| Crystal | Space group | Method | Remark | Energy of mixing from Ba4CaZn and Sr4CaZn in the P4/mmm structure [meV/atom] |
|---|---|---|---|---|
| BaSr3CaZn | I4/mmm | MS-B86bl | doubtful: it includes the strain energy of another functional's geometry | -9.655 |